Simulation summary

Task: estimate the r2SCAN result for the L12 Al3Sc(111) / 6 atomic planes of rock-salt TiN(001) / L12 Al3Sc(111) junction (listed from the bottom up, matched at 3:10:3 surface cells, strained by up to 2.3%, close-packed rows parallel, the two leads aligned) (remark: an idealized interface).
Answer: interface distance d<sub>int</sub> between TiN and the top Al<sub>3</sub>Sc 2.59 Å, shortest interfacial N-Al distance, TiN to top Al<sub>3</sub>Sc 2.08 Å, shortest interfacial N-Sc distance, TiN to top Al<sub>3</sub>Sc 2.35 Å, shortest interfacial Ti-Al distance, TiN to top Al<sub>3</sub>Sc 2.81 Å and shortest interfacial Ti-Sc distance, TiN to top Al<sub>3</sub>Sc 3.03 Å